Pd₃Pt₂Ni₃ [R3m], 12 GPa by MACE-MPA-0 (machine-learned potential) -> volume 13 A^3/atom
SrCaSi4O10 [P1] by HSE06 -> computed lowest direct band-gap energy E_dir 7.082 eV
Sc₄In₃Te [Cmmm] by PET-OMAD-S (machine-learned potential) -> ΔHf -0.4 eV/atom
TiCoSi [Pnma], ε = +2% along [100], all other strain components zero by WC -> DOS within ~0.4 eV of EF 0.762 states/eV per atom
Co3Ni [I4/mmm], -1% uniaxial strain along [110] by MEAM (force field) -> volume 11 A^3/atom
Lu₂GeTe [I-42d], in the In₂GeTe lattice by GGA-PBEsol -> computed lowest direct band-gap energy E_dir 0.224 eV
LaNi₄Ge [Cmmm] by MACE-MPA-0 (machine-learned potential) -> volume 15 A^3/atom
Hg₄MnSe₄Te [I-4] by r²SCAN -> DOS within ~0.2 eV of EF 0.030 states/eV per atom, spin polarization around the Fermi energy 88.65 %, highest spin moment of any atom 4.419 μ_B, orbital moment m_orb of the most strongly magnetic element 0.009 μ_B